First-principles data

r2SCAN+U gives dicesium hexachloroplutonate (space group P-3m1) a Pu local moment of 3.86 μB.
r2SCAN+rVV10 gives RbSrPuBr6 (space group P-31c) a Pu local moment of 4.80 μB.
DFT (r2SCAN) predicts that LaY3 (space group P6_3/mmc) has a La local moment of 0.40 μB and an Y local moment of 0.41 μB.
r2SCAN+U predicts that Mg2NiSbO6 (space group P2_1/m) has a Ni local moment of 1.11 μB.
r2SCAN+U+rVV10 predicts that Cu2CoBr5 (space group Cm) has a Cu local moment of -0.28 μB and a Co local moment of 2.56 μB.
r2SCAN+rVV10 gives Ba2EuI6 (space group P-62m) a Eu local moment of 6.96 μB.
r2SCAN+U gives bilayer manganite Ca2LaMn2O7 a Mn local moment of 3.00 μB.
DFT (r2SCAN) gives Mg4NiPt5 (space group P4/mmm) a Ni local moment of 1.04 μB.
r2SCAN+U predicts that LaCu3Ni4O12 (space group Im-3) has a Ni local moment of 1.18 μB and an O local moment of -0.08 μB.
DFT (r2SCAN) gives Li3Y2MnS6 (space group P-1) a Mn local moment of 3.77 μB.
r2SCAN+U gives MnNbVO6 (space group Pca2_1) a Mn local moment of 4.12 μB, a Nb local moment of 0.04 μB and a V local moment of 0.19 μB.
DFT (r2SCAN) predicts that Ti2CrPt9 (space group P4/mmm) has a Ti local moment of 0.08 μB and a Cr local moment of 3.38 μB.
DFT (r2SCAN) predicts that VNi2Rh5 (space group Fmm2) has a V local moment of -1.18 μB and a Ni local moment of 0.89 μB.
DFT (r2SCAN) gives RhPd4Ag (space group Fddd) a Rh local moment of 1.22 μB and an Ag local moment of 0.04 μB.
DFT (r2SCAN) predicts that La3GdHf4O14 (space group R-3m) has a Gd local moment of 6.84 μB.
DFT (r2SCAN) predicts that FeNi9Cu2 (space group P4/mmm) has a Fe local moment of 3.14 μB.